{"compound": "amorphous InGaZnO4 generated with a cooling rate of 270 K/ps", "system": "11 non-hydroxyl O atoms (those within 4 Å of the defect) at interstitial H (charge -1; as a hydroxyl; nearest metals Ga at 2.5 Å, Ga at 2.6 Å, Zn at 2.6 Å, Ga at 2.8 Å and Zn at 2.9 Å)", "method": "r²SCAN", "remark": "not checked against measurements; a learned potential made the glass; it may ionize in a larger cell; metals trap two of the electrons, and in HSE06 such forms are almost never as stable as charge +1; without the cell's charged background, about 0.2 eV higher per unit of positive charge", "mean initial-state O 1s binding-energy shift (relative to the same atoms without the defect) [eV]": 0.08}
{"compound": "amorphous mixed oxide of indium, gallium and zinc in the atomic proportions 3:1:1", "system": "12 O atoms (those within 4 Å of the defect) at interstitial H (charge -1; as H on metal; nearest metals In at 1.8 Å, In at 2.2 Å, Ga at 2.9 Å, In at 3.0 Å and Zn at 3.7 Å)", "method": "r²SCAN", "remark": "not checked against measurements; a learned potential made the glass; usually not the lowest form at this charge; includes a lasting rearrangement of the glass; without the cell's charged background, about 0.2 eV higher per unit of positive charge", "mean initial-state O 1s binding-energy shift (relative to the same atoms without the defect) [eV]": -0.11}
{"compound": "amorphous In-Ga-Zn oxide (In:Ga:Zn = 2:1:1)", "system": "8 non-hydroxyl O atoms (those within 4 Å of the defect) at interstitial H (charge -1; as a hydroxyl; nearest metals In at 2.4 Å, In at 2.6 Å, Zn at 2.6 Å, In at 2.6 Å and In at 3.3 Å)", "method": "r²SCAN", "remark": "not checked against measurements; a learned potential made the glass; it may ionize in a larger cell; metals trap two of the electrons, and in HSE06 such forms are almost never as stable as charge +1; without the cell's charged background, about 0.2 eV higher per unit of positive charge", "mean initial-state O 1s binding-energy shift (relative to the same atoms without the defect) [eV]": -0.18}
{"compound": "amorphous mixed oxide of indium, gallium and zinc in the atomic proportions 3:1:2", "system": "10 non-hydroxyl O atoms (those within 4 Å of the defect) at interstitial H (charge -1; as a hydroxyl; nearest metals Zn at 2.4 Å, Zn at 2.4 Å, Zn at 2.5 Å, In at 2.8 Å and In at 2.9 Å)", "method": "r²SCAN", "remark": "not checked against measurements; a learned potential made the glass; metals trap two of the electrons, and in HSE06 such forms are almost never as stable as charge +1; without the cell's charged background, about 0.2 eV higher per unit of positive charge", "mean initial-state O 1s binding-energy shift (relative to the same atoms without the defect) [eV]": -0.20}
{"compound": "amorphous In-Ga-Zn oxide (In:Ga:Zn = 1:1:4)", "system": "84 O atoms, defect-free, quenched sample 4", "method": "r²SCAN", "remark": "not checked against measurements; a learned potential made the glass", "mean initial-state O 1s binding-energy shift (of the 3 bonded to 2 Ga and 2 Zn, relative to the mean of all) [eV]": 0.85, "mean initial-state O 1s binding-energy shift (of the 9 bonded to 1 Ga and 2 Zn, relative to the mean of all) [eV]": -0.37, "mean initial-state O 1s binding-energy shift (of the 10 bonded to 1 Ga and 3 Zn, relative to the mean of all) [eV]": 0.42, "mean initial-state O 1s binding-energy shift (of the 5 bonded to 2 In, 1 Ga and 1 Zn, relative to the mean of all) [eV]": 0.20, "mean initial-state O 1s binding-energy shift (of the 4 bonded to 2 In and 2 Zn, relative to the mean of all) [eV]": -0.06, "mean initial-state O 1s binding-energy shift (of the 4 bonded to 3 In and 1 Zn, relative to the mean of all) [eV]": 0.00}
{"compound": "amorphous mixed oxide of indium, gallium and zinc in the atomic proportions 2:2:1", "system": "12 O atoms (those within 4 Å of the defect) at interstitial H (charge -1; as H on metal; nearest metals In at 1.8 Å, In at 2.0 Å, Ga at 2.8 Å, In at 3.1 Å and Zn at 3.2 Å)", "method": "r²SCAN", "remark": "not checked against measurements; a learned potential made the glass; usually not the lowest form at this charge; without the cell's charged background, about 0.2 eV higher per unit of positive charge", "mean initial-state O 1s binding-energy shift (relative to the same atoms without the defect) [eV]": -0.11}
{"compound": "amorphous mixed oxide of indium, gallium and zinc in the atomic proportions 3:2:1", "system": "12 non-hydroxyl O atoms (those within 4 Å of the defect) at interstitial H (charge +1; as a hydroxyl; nearest metals In at 2.4 Å, In at 2.6 Å, Ga at 2.6 Å, Ga at 2.6 Å and Zn at 2.7 Å)", "method": "r²SCAN", "remark": "not checked against measurements; a learned potential made the glass; without the cell's charged background, about 0.2 eV higher per unit of positive charge", "mean initial-state O 1s binding-energy shift (relative to the same atoms without the defect) [eV]": 0.14}
{"compound": "amorphous In3GaZn2O8 capped with amorphous HfO2", "system": "model's 2 O atoms bonded to three In and one Hf in the amorphous In3GaZn2O8 in a stack", "method": "PBEsol on HSE06 geometries", "remark": "atoms' shifts narrowly missed their lab check; one small model of the interface", "mean initial-state O 1s binding-energy shift (relative to the mean line inside the amorphous In3GaZn2O8) [eV]": 0.19, "lowest initial-state O 1s binding-energy shift (relative to the mean line inside the amorphous In3GaZn2O8) [eV]": 0.12, "highest initial-state O 1s binding-energy shift (relative to the mean line inside the amorphous In3GaZn2O8) [eV]": 0.26}
{"compound": "amorphous mixed oxide of indium, gallium and zinc in the atomic proportions 4:2:3", "system": "13 non-hydroxyl O atoms (those within 4 Å of the defect) at interstitial H (charge -1; as a hydroxyl; nearest metals Zn at 2.3 Å, Ga at 2.5 Å, Zn at 2.6 Å, In at 2.8 Å and Zn at 2.9 Å)", "method": "r²SCAN", "remark": "not checked against measurements; a learned potential made the glass; it may ionize in a larger cell; metals trap two of the electrons, and in HSE06 such forms are almost never as stable as charge +1; includes a lasting rearrangement of the glass; without the cell's charged background, about 0.2 eV higher per unit of positive charge", "mean initial-state O 1s binding-energy shift (relative to the same atoms without the defect) [eV]": -0.08}
{"compound": "amorphous mixed oxide of indium, gallium and zinc in the atomic proportions 1:3:2", "system": "10 non-hydroxyl O atoms (those within 4 Å of the defect) at interstitial H (charge -1; as a hydroxyl; nearest metals Zn at 2.3 Å, Ga at 2.4 Å, Ga at 2.4 Å, In at 2.8 Å and In at 3.2 Å)", "method": "r²SCAN", "remark": "not checked against measurements; a learned potential made the glass; metals trap two of the electrons, and in HSE06 such forms are almost never as stable as charge +1; includes a lasting rearrangement of the glass; without the cell's charged background, about 0.2 eV higher per unit of positive charge", "mean initial-state O 1s binding-energy shift (relative to the same atoms without the defect) [eV]": 0.16}
{"compound": "amorphous mixed oxide of indium, gallium and zinc in the atomic proportions 1:2:1", "system": "13 O atoms (those within 4 Å of the defect) at interstitial H (charge -1; as H on metal; nearest metals Zn at 1.5 Å, Ga at 2.1 Å, In at 3.3 Å, Zn at 3.4 Å and Ga at 3.5 Å)", "method": "r²SCAN", "remark": "not checked against measurements; a learned potential made the glass; usually not the lowest form at this charge; includes a lasting rearrangement of the glass; without the cell's charged background, about 0.2 eV higher per unit of positive charge", "mean initial-state O 1s binding-energy shift (relative to the same atoms without the defect) [eV]": 0.09}
{"compound": "amorphous mixed oxide of indium, gallium and zinc in the atomic proportions 5:1:3", "system": "17 O atoms (those within 4 Å of the defect) at an O vacancy holding one H (charge -1; as H on metal; the missing O was bonded to 2 In, 1 Ga and 1 Zn; nearest metals In at 1.8 Å, In at 1.9 Å, In at 2.7 Å, In at 3.3 Å and Ga at 3.6 Å)", "method": "r²SCAN", "remark": "not checked against measurements; a learned potential made the glass; it may ionize in a larger cell; metals trap two of the electrons, and in HSE06 such forms are almost never as stable as charge +1; without the cell's charged background, about 0.2 eV higher per unit of positive charge", "mean initial-state O 1s binding-energy shift (relative to the same atoms without the defect) [eV]": -0.11}
{"compound": "amorphous indium gallium oxide with an atomic In:Ga ratio of 1:1", "system": "14 O atoms (those within 4 Å of the defect) at an O vacancy holding one H (charge +1; as H on metal; the missing O was bonded to 4 In; nearest metals In at 2.2 Å, In at 2.3 Å, In at 2.4 Å, In at 2.5 Å and In at 3.7 Å)", "method": "r²SCAN", "remark": "not checked against measurements; a learned potential made the glass; without the cell's charged background, about 0.2 eV higher per unit of positive charge", "mean initial-state O 1s binding-energy shift (relative to the same atoms without the defect) [eV]": 0.08}
{"compound": "amorphous indium zinc oxide with an atomic In:Zn ratio of 1:1", "system": "11 O atoms (those within 4 Å of the defect) at interstitial H (charge -1; as H on metal; nearest metals In at 2.0 Å, In at 2.0 Å, Zn at 2.8 Å, In at 2.9 Å and In at 3.8 Å)", "method": "r²SCAN", "remark": "not checked against measurements; a learned potential made the glass; usually not the lowest form at this charge; without the cell's charged background, about 0.2 eV higher per unit of positive charge", "mean initial-state O 1s binding-energy shift (relative to the same atoms without the defect) [eV]": -0.14}
{"compound": "amorphous mixed oxide of indium, gallium and zinc in the atomic proportions 1:1:2", "system": "10 non-hydroxyl O atoms (those within 4 Å of the defect) at interstitial H (charge +1; as a hydroxyl; nearest metals Ga at 2.4 Å, Ga at 2.6 Å, In at 2.8 Å, Zn at 3.1 Å and In at 3.3 Å)", "method": "r²SCAN", "remark": "not checked against measurements; a learned potential made the glass; without the cell's charged background, about 0.2 eV higher per unit of positive charge", "mean initial-state O 1s binding-energy shift (relative to the same atoms without the defect) [eV]": 0.14}